First-principles data

CrV2O6 (space group Pc) / r²SCAN+U / Curie temperature 94 K / mean field temperature 180 K / Curie Weiss temperature 125 K / magnon bandwidth 114 meV / spin wave stiffness 55 meV Å² / exchange stiffness 0.98 pJ/m
rhombohedral BiAg₃S₃ (space group No. 161) / r²SCAN shifted to the HSE06 gap + SOC / refractive index at long wavelengths 2.92 / electronic permittivity 8.50 / refractive index at 589 nm 3.50 / birefringence at long wavelengths 0.122 / birefringence at 589 nm 0.283 / onset of direct absorption at 1 per μm 1.99 eV
monoclinic NpNiRbS₄ (space group No. 11) / r²SCAN / nearest neighbours (Ni–S) 2.16 Å / nearest neighbours (Np–S) 2.60 Å / nearest neighbours (Rb–S) 3.26 Å
cubic RuTcZr₂ (space group No. 225) / r²SCAN / reflectance (450 nm) 54 % / reflectance (550 nm) 52 % / reflectance (633 nm) 52 % / reflectance (650 nm) 51 %
tetragonal CoCsBr₄ (space group No. 98) / r²SCAN+U+rVV10 / electron density of states mass 13 m_e / effective density of conduction states at 300 K 1.1e+21 per cm³ / distance to the next conduction band of its spin 0.05 eV / hole mass 4.3 m_e / hole density of states mass 6.3 m_e / effective density of valence states at 300 K 4e+20 per cm³
orthorhombic AuPtNb₂ (space group No. 65) / r²SCAN / resistivity times mean free path along worst axis 12.4 ×10⁻¹⁶ Ω m²
orthorhombic La₄P₃S (space group No. 65) / r²SCAN+rVV10 / states at the Fermi level per eV per atom of its element (La 5d) 0.36 / states at the Fermi level per eV per atom of its element (La 4f) 0.050 / states at the Fermi level per eV per atom of its element (P 3p) 0.063 / states at the Fermi level per eV per atom of its element (S 3p) 0.036
monoclinic Nd₂C₃N₆ (space group No. 12) / r²SCAN shifted to the HSE06 gap / refractive index at long wavelengths 2.07 / electronic permittivity 4.27 / refractive index at 589 nm 2.13 / birefringence at long wavelengths 0.731 / birefringence at 589 nm 0.820 / Abbe number 22